Simulation summary

## sodium tetrafluoroaluminate (Cmcm)
r²SCAN results
elastic modulus c11: 218 GPa
elastic modulus c12: 38.2 GPa
elastic modulus c13: 48.2 GPa
elastic modulus c22: 106 GPa
elastic modulus c23: 33.8 GPa
elastic modulus c33: 136 GPa

## Sr₂AgBiS₄ (P2/m)
r²SCAN+rVV10 results
zz component of the Ag electric-field-gradient tensor in its principal axis system: 2.84 ×10²¹ V/m²
ηQ(Ag): 0.20
zz component of the Bi electric-field-gradient tensor in its principal axis system: -20.0 ×10²¹ V/m²
ηQ(Bi): 0.06
modulus of the bismuth nuclear quadrupole coupling e²Qq/h: 204 MHz
highest Bi NQR frequency: 34.0 MHz

## Ac2BiI2 (R-3m)
r²SCAN+rVV10 results
formation energy from the elements: -1.50 eV/atom

## Ca₃Al₂N₄ (C2/m)
r²SCAN shifted to the HSE06 gap results
computed absorption onset relative to the band gap: 0.29 eV
threshold energy for direct absorption of 10 per micrometer: 3.73 eV
absorption coefficient at 589 nm from direct transitions: 0.00 per μm
maximum theoretical PV efficiency for a 0.5-micrometer-thick absorber (direct absorption only): 8.3 %

## beryllium telluride (R3̄m)
r²SCAN+rVV10 results
electron eff. mass (ab plane): 0.27 m_e
electron effective mass along the c axis: 1.7 m_e

## Pd₃AuZn₆ (P2₁/m)
r²SCAN results
Pd 4d PDOS at EF (states/eV/Pd atom): 0.20
Au 5d PDOS at EF (states/eV/Au atom): 0.080
Zn 3d PDOS at EF (states/eV/Zn atom): 0.006

## Sc3Cu2Ga9 (Immm)
r²SCAN results
Re(ε) at 633 nm: 2.5
Im(ε) at 633 nm: 34

## ScMgGa₄ (Immm)
r²SCAN results
CIELAB lightness: 84
CIELAB red-green coordinate a*: 0.00
yellowness (b*): 0.00
C* (CIELAB color): 0.00